When WMoSTe₃ (P3m1) is calculated with r²SCAN+rVV10, the E_f is -0.34 eV atom⁻¹.
When In₃AlAs₂Sb₂ (P4̄m2) is calculated with BEEF-vdW, the E_f is -0.18 eV atom⁻¹.
When Ba₂BiVN₄ (P4mm) is calculated with r²SCAN (remark: doubtful: it includes the strain energy of another functional's geometry), the E_f is -0.56 eV atom⁻¹.
We ran r²SCAN+rVV10 on SnGeIn₂O₅ (P3m1) and found that its E_f is -1.25 eV atom⁻¹.